Calculations on double perovskite Ba2O6UZn with r2SCAN+U yield an enthalpy of formation of -3.02 eV atom⁻¹.
With r2SCAN, we obtain for PbSnO3 (lead metastannate) in P-31c, #163 an enthalpy of formation of -1.62 eV atom⁻¹.
With r2SCAN, we obtain for CrCuLaO5Sr in C2/m, #12 an enthalpy of formation of -2.59 eV atom⁻¹.
With r2SCAN, we obtain for K3OF in R-3 an enthalpy of formation of -1.82 eV atom⁻¹.
With r2SCAN+U, we obtain for CsO2 (cesium superoxide) in Immm, #71 an enthalpy of formation of -1.05 eV atom⁻¹. When CsO2 (I4/mmm) is measured, the formation enthalpy is -0.988 eV/atom (298 K).
Calculations on ThMn12-type Fe12Y in I4/mmm, #139 with r2SCAN yield an enthalpy of formation of 0.03 eV atom⁻¹.
With r2SCAN+U, we obtain for CoLi3MnNiO6 in C2, #5 an enthalpy of formation of -1.86 eV atom⁻¹.
Calculations on barium zinc selenide (BaZnSe2) in Pnma, #62 with r2SCAN+rVV10 yield an enthalpy of formation of -1.58 eV atom⁻¹.
With r2SCAN+rVV10, we obtain for BClO3Si in P-3, #147 an enthalpy of formation of -2.48 eV atom⁻¹.
With r2SCAN+rVV10, we obtain for 2H-MoS2 in P63/mmc an enthalpy of formation of -0.99 eV atom⁻¹. As measured, it has a formation enthalpy of -275.4 kJ/mol (298 K).
With r2SCAN+U, we obtain for LiNa2NiO5Sb in P-1, #2 an enthalpy of formation of -1.83 eV atom⁻¹.
Calculations on F2OSn2 in C2/m, #12 with r2SCAN+rVV10 yield an enthalpy of formation of -2.04 eV atom⁻¹.